Simulation summary

YAl7Si16O40(O2)4 (space group P1, No. 1) was studied in r²SCAN+rVV10, where its magnetic moment per atom equals 0.00 μ_B/atom.
Within DFT (r2SCAN), HfTaB2 (space group Amm2) is found to have a formation energy from the elements of -0.84 eV/atom.
Within DFT (r2SCAN), Hf2GaSb3 (space group P-4m2, No. 115) is found to have a formation energy from the elements of -0.51 eV/atom.
The V_C^0 defect in Hf3TiC4 (space group R-3m, No. 166) was studied in DFT (r2SCAN), where its ΔM_tot per vacancy equals 0.00 μB.
The (101) face of Er2SnTe (space group I4_1/amd, No. 141) was studied in r²SCAN+rVV10, where its surface formation energy equals 0.97 J/m².
The (010) face of YZr3N4 (space group Cmmm, No. 65) was studied in DFT (r2SCAN), where its surface formation energy equals 1.47 J/m².
Within DFT (r2SCAN), the (-121) face of Ti4Ta2Nb5 (space group P-1, No. 2) is found to have a surface formation energy of 2.14 J/m².
CuGa5Se8 (space group C2) was studied in DFT (r2SCAN), where its shear modulus equals 28 GPa and its Young's modulus E equals 70 GPa.
CdI2-type germanium diiodide (space group P-3m1, No. 164) was studied in the RPA on parting layers (on PBEsol's orbitals, with r²SCAN+U+rVV10's spacing and relaxation), where its E_exf (RPA) equals 12.6 meV/Å².
The (111) face of ZnGa3 (space group Pm-3m, No. 221) was studied in RPBE (remark: relaxed again to a volume 11% larger than its try's), where its ΔE_N (RPBE) equals 1.10 eV.
Within DFT (r2SCAN), the (110) surface of Co2TaGa (space group Fm-3m) (remark: on (110), next to Co and Ta) is found to have an activation barrier Ea for N2(ads) dissociation calculated with the r2SCAN functional of 1.20 eV, an energy of dissociatively adsorbed N2 with adjacent fragments, using the r²SCAN functional of -4.12 eV and a TS energy for N2 bond scission calculated with the r2SCAN meta-GGA of -0.388 eV.
K2Ti2O5 (space group C2/m) was studied in derived from HSE06, and from the study of self-trapping (r²SCAN, with the carrier's self-interaction removed), with any spin-orbit correction, where its calculated bandgap with any SOC correction, minus the depth of the electron polaron level equals 3.79 eV.
Within DFT (r2SCAN), MnCoSn4 (space group I422, No. 97) is found to have a formation energy from the elements of 0.06 eV/atom.
Nb3Pt (space group Fm-3m, No. 225) was studied in DFT (r2SCAN), where its shear modulus equals 76 GPa and its Young's modulus E equals 205 GPa.
AuV47N24 (space group Cm, No. 8) was studied in DFT (r2SCAN), where its shear modulus equals 142 GPa and its Young's modulus E equals 364 GPa.
Within r²SCAN+rVV10, Rb2CN2 (space group C2/m) is found to have a bulk modulus K of 33 GPa.